Q: What does rev-vdW-DF2//r²SCAN+rVV10 give for a neutral As atom on Sb's site in clean AlSb(110) (1.61 nm² cell) (remark: r2SCAN+rVV10 missed its lab check)?
A: The segregation energy from the sixth atomic layer to the top atomic layer, negative if favourable is 0.14 eV, the total-energy difference E_2nd layer − E_6th layer is -0.02 eV, the segregation energy from the 6th to the 3rd atomic layer, negative if favorable is 0.05 eV and the fourth-layer segregation energy, referenced to the sixth layer, negative if favourable is 0.00 eV.

Task: estimate the PBEsol ΔSCF on r²SCAN+rVV10 geometries result for an O atom (bonded to C; O-C 1.18 Å; one of 4 alike) of intact adsorbed dicobalt hexacarbonyl tert-butylacetylene on pristine Rh(111) (coverage 1.01 per nm²) (remark: its lab check passed, but had no case like this; partly dissociated, with a bond stretched by over 18%; at best metastable, as a reacted form is lower).
Answer: O 1s core-level binding energy relative to E_F (calibrated against one experimental peak) 530.99 eV